Calculated properties

Compound	Case	Theory	⁶⁹Ga nuclear quadrupole coupling eQV_zz/h [MHz]	Voronoi spin population of the atom [electrons]
α-GaN	In–Mn complex (In_Ga–Mn_Ga), charge 0, spin 2, about Cs symmetry, nucleus: Ga with 4 N at 1.94 to 1.96 Å, 3.13 Å from the atom with the most spin, mean of 2 alike	r²SCAN on HSE06 geometries	5.18	0.005